compound  symmetry  case  functional  remark  defect formation energy [eV]
HfZr<sub>3</sub>CN<sub>3</sub>  Pmmm  neutral N on the C site, 32-atom cell, chemical potentials of the pure elements  PBE  doubtful: it includes the strain energy of another functional's geometry  -1.4
ordered Sn<sub>0.25</sub>Si<sub>0.25</sub>Ge<sub>0.5</sub>  P-4m2  neutral Sn-site vacancy, 32-atom cell, chemical potentials of the pure elements  PET-MAD-S 1.6 (machine-learned potential)  -  2.2